Calculated properties

Q: What does r2SCAN give for the Al2O3(0001) surface (R-3c) (corundum structure, 17.3 Å thick slab, Al-terminated on both sides, relaxed (1×1) surface cell, cleaved between atomic planes 0.48 Å apart, Al atom 1.28 Å below the topmost atom)?
A: The outward displacement from the bulk site is 0.19 Å, the lateral displacement from the bulk site is 0.00 Å, the Bader charge is 2.52 e and the shortest Al-O distance is 1.886 Å.

Q: What does PBEsol give for the step along [010] on the Al-terminated (100) surface of AlRu (Pm-3m) (unreconstructed, one layer high, from the vicinal (401) surface with terraces 11.9 Å wide, second lowest-energy edge termination in PBEsol at midway chemical potentials, whose least coordinated atom is Al with 8 neighbours, with 0.5 fewer Al atoms per period than the crystal and its terraces would have, for the Al atom with 8 neighbours within 3.09 Å)?
A: The outward displacement from the bulk site (normal to the vicinal surface) is -0.15 Å and the mean change in its bond lengths from the bulk is -2.3 %.

Task: estimate the r2SCAN result for the SiC(01-12) surface (P63mc) (4H polytype, 16.5 Å slab, relaxed in the 1×1 cell, a cut that shares one atomic plane's atoms between the two sides, with C outermost on both sides, on one of the slab's two faces, for the outermost C atom) (remark: may depend on the slab's thickness).
Answer: outward displacement from the bulk site (the lower of its 2 distinct values) -0.41 Å, outward displacement from the bulk site (the higher of its 2 distinct values) -0.03 Å, lateral displacement from the bulk site (the lower of its 2 distinct values) 0.12 Å, lateral displacement from the bulk site (the higher of its 2 distinct values) 0.81 Å, Bader charge (the lower of its 2 distinct values) -2.62 e and Bader charge (the higher of its 2 distinct values) -1.42 e

Task: estimate the PBEsol result for the close-packed A-step edge (square microfacet) on the (111) face of CoSi2 (fluorite structure, unreconstructed, terrace ending in a whole Si-Co-Si layer, one layer high, from the vicinal (112) surface with terraces 8.7 Å wide, second lowest-energy edge termination in PBEsol at midway chemical potentials, whose least coordinated atom is Si with 5 neighbours, stoichiometric, for the Co atom with 7 neighbours within 2.76 Å).
Answer: outward displacement from the bulk site (normal to the vicinal surface) 0.02 Å, mean change in its bond lengths from the bulk -0.3 % and centre of its occupied d states (relative to the Fermi level) -2.21 eV